Computed values

Formula  Space group  System  Theory  Remark  Result
zinc-blende indium phosphide  F4̄3m, #216  In_{P}, M_tot = 0 μ_B at q = +4, M_tot = 1 μ_B at q = +3  r2SCAN  one charge is never the lowest (negative U); one charge would lose its carrier to a band  mass-weighted lattice relaxation ΔQ between the +4 and +3 charge states 17.81 amu^½ Å; largest single-atom relaxation between charge states +4 and +3 1.61 angstrom
amorphous InGaZnO₄ surface carrying 6.9 × 10¹⁴ OH/cm²  -  band of the Ga-O stretch of OH bonded to Ga (the higher in wavenumber of 2 such; one mode per cell) at the reacting site before the step O-H* + WF6 → O-WF5* + HF, cell covering 1.2 square nanometres  r²SCAN+rVV10  not checked against measurements; one small patch, and a learned potential made the glass  surface-normal component of the infrared intensity per cell 23 km/mol
amorphous SiO₂ surface carrying 4.1 × 10¹⁴ OH/cm²  -  band of the O-C stretch of CH3 bonded to O (mixed with the bend of OH bonded to Si; the highest in wavenumber of 3 such; one mode per cell) at the reacting site before the step O-H* + O-Hf(OMe)3* → (O)2Hf(OMe)2* + MeOH (earlier: Hf(OMe)4 monomer binds at O-H and loses OMe as MeOH), cell covering 1.5 square nanometres  PBEsol  such values missed their lab check in r2SCAN+rVV10; one small patch, and a learned potential made the glass  harmonic frequency ω 1218 cm-1
W in place of Ti at the coincidence-lattice heterointerface of C54 TiSi₂(001) and Ta-terminated WC-type TaN(0001)  -  solute density one per 1.38 nm², 7:19 coincidence cell, 4.2° rotation, TaN strained by -1.2% and -1.8%, cell setting with a shortest and c longest  RPBE  the same calculation in r2SCAN missed its lab check; an idealized interface, with no sites tried inside the TaN; the conductor would break within itself first  Rice-Wang embrittlement energy per solute atom, signed negative for embrittlers and positive for cohesion enhancers, solute ending up on the TaN fracture surface 2.57 eV
CHF₃ adsorbed at the bare (110) facet of In₀.₅Ga₀.₅As  -  molecularly adsorbed at 0.69 per nm²  r²SCAN+rVV10  the alloy is an ordered stand-in  total Bader charge summed over the adsorbate atoms, net of nuclear charge -0.04 e; E_vac(after adsorption) − E_vac(before adsorption) 0.01 eV
pristine NiSi(010) in the Pnma setting with b as the smallest lattice parameter  -  surface Si atom (bonded to 6 Ni, and to Hf of the adsorbate; 1.4 Å below the adsorbate-free surface's top heavy atom) beside reacted HfI4 (split into HfI2 (on Ni and Si), I (on Ni) and I (on Si)), adsorption density 0.89 nm⁻²  r²SCAN+rVV10  the thin slab distorts; the surface is metastable, as it has a lower form; other products may be lower  Si-Ni bond length (min) 2.31 angstrom; maximum Si–Ni bond length 2.43 angstrom; silicon–hafnium bond distance to the adsorbate 2.94 angstrom
amorphous indium zinc oxide with an atomic In:Zn ratio of 1:5  -  O atom (neighbours Zn at 1.94 Å (which has 4 O), Zn at 1.94 Å (4 O), Zn at 2.10 Å (5 O), In at 2.23 Å (6 O)), pristine structure from quench run 3, 1 eV line broadening, absolute energy scale set by the measured peak of ZnO  r²SCAN with a full core hole  such values missed their lab check; a learned potential made the glass  O K-edge absorption onset at a cross section of 0.25 Mb 532.06 eV; centroid energy of the O K-edge absorption spectrum between 528 and 548 eV 538.50 eV; 1st peak energy in O K-XANES (of 3 peaks) 534.6 eV; position of the 2nd of 3 oxygen K-edge absorption peaks 537.7 eV; position of the 3rd of 3 oxygen K-edge X-ray absorption peaks 543.6 eV
initially bare Pd(111), after adsorbing 11.4 Cl per nm²  -  0.79 nm² cell  r²SCAN+rVV10  a rebuilt layer, which a real surface needn't reach; its electronic state is in doubt; r2SCAN+rVV10's magnetism here may be an artefact  average Bader charge before modification on lifted surface Pd bonded to 4 added Cl -0.04 e; mean Bader charge after the modification, lifted surface Pd bonded to 4 Cl of the added atoms 0.69 e; Pd–Pd distance prior to modification, averaged over the intact back bonds of a lifted surface Pd that ends up bound to 4 added Cl 2.750 angstrom; bond length d_avg after modification (unbroken backbonds to Pd neighbors, lifted surface Pd coordinated to 4 added Cl) 3.079 angstrom
orthorhombic tantalum(V) nitride  -  Ir_{Ta}, 8f Wyckoff site, 6 N neighbours at a mean 2.09 Å, elemental reservoirs  r²SCAN with HSE06 band edges  not checked against measurements  ΔHf (EF = E_VBM + Eg/2) 7.02 eV; q minimizing the formation energy E_f(q) at EF = Eg/2 above the VBM -1 e
niobium (110) surface, bare before adsorption, with 1.1 × 10¹⁴ H atoms/cm² adsorbed  -  removal of one surface atom as Nb(g), simulation cell with a 0.92 nm² cross-section parallel to the surface  rev-vdW-DF2//r²SCAN+rVV10  not checked against measurements; an upper bound  lowest removal energy found among the sites, with any ligands supplied by the surface 8.85 eV
wurtzite GaN  P63mc  Ca on Ga's site next to interstitial Ga, in its lowest form at each charge  DD-r²SCAN  not checked against measurements  transition level ε(+2/0) measured from the VBM 3.34 eV; pressure coefficient of the (+2/0) transition level relative to the valence band maximum 26 meV/GPa; d[EC − ε(+2/0)]/dP 11 meV/GPa
orthorhombic zirconium disilicide (ZrSi₂)  Cmcm, #63  B_{Si}, Si 4c site with nearest-neighbor Si at 2.39 Å  r2SCAN  not checked against measurements  formation energy relative to the most stable B site in the extreme Si-rich limit, where a native defect has zero formation energy 0.04 eV
β-gallium oxide  C2/m, #12  C_{O}-Zn_{Ga} pair, charge 0, spin 1/2, on the Ga site with 4 O at a mean 1.84 Å and the O site with 3 Ga at a mean 1.87 Å, about C1 symmetry, nucleus: O with 1 Zn at 1.95 Å and 3 Ga at 1.97 to 2.02 Å, 2.92 Å from the atom with the most spin  DD-PBE0 on HSE06 geometries  -  isotropic part of the ¹⁷O hyperfine tensor -14.0 MHz; ¹⁷O anisotropic hfi parameter (A∥ − a)/2 -5.59 MHz; ¹⁷O quadrupole coupling constant -0.56 MHz; Voronoi spin population of the atom 0.032 electrons
amorphous indium gallium oxide with an atomic In:Ga ratio of 1:5  -  60 Ga atoms, quenched structure 4, no defects  HSE06 on r²SCAN geometries  such values missed their lab check; a learned potential made the glass  absolute gallium-71 quadrupolar coupling C_Q averaged over all gallium atoms 19.3 MHz; mean absolute ⁷¹Ga quadrupolar coupling constant C_Q over the 36 sites coordinated by 4 O atoms 19.7 MHz; mean absolute ⁷¹Ga quadrupolar coupling constant C_Q over the 23 sites coordinated by 5 O atoms 19.0 MHz
BAs:Ge (F-43m, [Ge] = 1.1×10²¹ cm⁻³, 3.12% of the As sublattice)  -  neutral dopants in a periodic supercell, undoped r2SCAN lattice parameters, without SOC  r2SCAN  not checked against measurements  folding-corrected band slope dE/dk at the Fermi surface relative to the undoped band's 0.99; Bloch character of the unfolded band at the Fermi energy 94 %; site-projected band weight on Ge (Fermi surface) 5.1 %; Fermi-surface band character from the original atom on the dopant site, before substitution 1.7 %
the gas-phase protolysis WCl4I + HI → WCl3I2 + HCl  -  -  ωB97M-V//ωB97X-D3(BJ)  this method missed its lab check on activation energies; strong spin-orbit coupling is left out  activation enthalpy ΔH‡ at 298 K for the doublet pathway from isolated reactants 23.8 kJ mol⁻¹